According to GFN1-xTB (tight binding), In3Ga4P4As3 (R3m) has a shear modulus (Hill average) of 14.92 GPa, a Young's modulus (Hill average) of 41.53 GPa, an elastic constant C11 of 97.58 GPa, an elastic constant C12 of 44.55 GPa, an elastic constant C13 of 41.20 GPa and an elastic constant C33 of 127.5 GPa. At the SevenNet-l3i5 (machine-learned potential) level, SrPbAlTaO6 (F-43m) shows a shear modulus (Hill average) of 91.32 GPa, a Young's modulus (Hill average) of 233.0 GPa, a highest zone-centre vibration of the computed cell of 810.4 cm⁻¹, a Poisson's ratio (Hill average) of 0.276, a longitudinal speed of sound in a polycrystal of 6.036 km/s and a transverse speed of sound in a polycrystal of 3.359 km/s. At the PET-OMAD-S (machine-learned potential) level, Ti4N (Pm-3m) shows a shear modulus (Hill average) of 63.81 GPa, a Young's modulus (Hill average) of 167.9 GPa, an elastic constant C11 of 215.7 GPa, an elastic constant C12 of 120.0 GPa, an elastic constant C44 of 77.39 GPa and a Poisson's ratio (Hill average) of 0.316. At the MACE-MPA-0 (machine-learned potential) level, Ti4Ga3Hg (I4/mmm) shows a shear modulus (Hill average) of 62.37 GPa, a Young's modulus (Hill average) of 160.6 GPa, an elastic constant C11 of 189.9 GPa, an elastic constant C12 of 70.98 GPa, an elastic constant C13 of 108.1 GPa and an elastic constant C33 of 182.7 GPa. According to PET-OMat-S (machine-learned potential), Pt5Zn (P4/mmm) has a shear modulus (Hill average) of 56.04 GPa, a Young's modulus (Hill average) of 154.9 GPa, an elastic constant C11 of 326.4 GPa, an elastic constant C12 of 134.9 GPa, an elastic constant C13 of 195.5 GPa and an elastic constant C33 of 258.6 GPa. At the MACE-MPA-0 (machine-learned potential) level, ZrPt7 (Fm-3m) shows a shear modulus (Hill average) of 67.89 GPa, a Young's modulus (Hill average) of 185.5 GPa, an elastic constant C11 of 291.9 GPa, an elastic constant C12 of 200.5 GPa, an elastic constant C44 of 88.50 GPa and a Poisson's ratio (Hill average) of 0.366. At the MACE-MPA-0 (machine-learned potential) level, WTaRh6 (P-6m2) shows a shear modulus (Hill average) of 136.8 GPa, a Young's modulus (Hill average) of 357.6 GPa, an elastic constant C11 of 535.9 GPa, an elastic constant C12 of 204.7 GPa, an elastic constant C13 of 200.8 GPa and an elastic constant C33 of 500.8 GPa. At the EAM (force field) level, PdPt5Cu2 (I4/mmm) shows a shear modulus (Hill average) of 72.88 GPa, a Young's modulus (Hill average) of 199.7 GPa, a highest zone-centre vibration of the computed cell of 221.5 cm⁻¹, an energy of mixing from Pd3Cu and Pt3Cu in the Pm-3m structure of 11.61 meV/atom, a Poisson's ratio (Hill average) of 0.370 and a longitudinal speed of sound in a polycrystal of 4.423 km/s.